compound; case; functional; result
the transition state of the gas-phase ligand exchange MoF5 + BH3 → MoHF4 + BH2F; doublet path, step 2 of 2; ωB97X-D3(BJ); "imaginary frequency ν‡ (absolute value) 82 cm-1; Hirshfeld charge of the first reactant fragment -0.09 e; net spin population on the first reactant fragment 1.00"
gas-phase addition TS for WOCl4 + H2 → WH(OH)Cl4; on the singlet potential energy surface; ωB97X-D3(BJ); "imaginary frequency ν‡ (absolute value) 1694 cm-1; bond length d_W–H of the additional bond between the two reacting species 1.90 angstrom; MBO of the extra W–H bond between the two reactants 0.24; Hirshfeld charge of the first reactant fragment -0.10 e"
transition state for the gas-phase ligand-exchange reaction SnCl4 + Zn(C2H5)2 → Sn(C2H5)Cl3 + Zn(C2H5)Cl; on the singlet potential energy surface; ωB97X-D3(BJ); "imaginary frequency ν‡ (absolute value) 80 cm-1; bond length d_Cl–Zn of the additional bond between the two reacting species 2.88 angstrom; MBO of the extra Cl–Zn bond between the two reactants 0.13; Hirshfeld charge of the first reactant fragment -0.03 e"
activated complex through which SiH4 oxidatively adds to PtCl2(CO) in the gas phase to yield PtH(SiH3)Cl2(CO); elementary reaction 2 of 2 in the spin-singlet route; ωB97X-D3(BJ); "imaginary frequency ν‡ (absolute value) 20 cm-1; Hirshfeld charge of the first reactant fragment -0.07 e"
the transition state of the gas-phase reaction Mo(CO)5 + Si(OH)(OSiH3)3 → MoH(OSi(OSiH3)3)(CO)5; "singlet path; second reactant: a molecular model of a lone silanol; surface modeled: silica"; ωB97X-D3(BJ); "imaginary frequency ν‡ (absolute value) 1196 cm-1; bond length d_C–H of the additional bond between the two reacting species 1.67 angstrom; MBO of the extra C–H bond between the two reactants 0.21; Hirshfeld charge of the first reactant fragment 0.31 e"
the transition state of the gas-phase abstraction AlF3 + H → AlF2 + HF; doublet path; ωB97X-D3(BJ); "imaginary frequency ν‡ (absolute value) 804 cm-1; bond length d_Al–H of the additional bond between the two reacting species 1.88 angstrom; MBO of the extra Al–H bond between the two reactants 0.49; Hirshfeld charge of the first reactant fragment -0.12 e; net spin population on the first reactant fragment 0.76"
transition state of the gas-phase abstraction Ti(N(CH3)2)4 + CH3 → Ti(CH3NCH2)(N(CH3)2)3 + CH4; along the doublet reaction coordinate; ωB97X-D3(BJ); "imaginary frequency ν‡ (absolute value) 1441 cm-1; Hirshfeld charge of the first reactant fragment 0.05 e; net spin population on the first reactant fragment 0.44"
transition state of the gas-phase reaction Hf(CH3)2Cp2 + cyclo[OSiH2OSiH2] → Hf(OSiH2OSiH2(cyclo[CHCHCHCHCH]))(CH3)2Cp; "singlet path; second reactant: a molecular model of a siloxane ring of two Si; surface modeled: silica"; ωB97X-D3(BJ); "imaginary frequency ν‡ (absolute value) 132 cm-1; Hirshfeld charge of the first reactant fragment 0.19 e"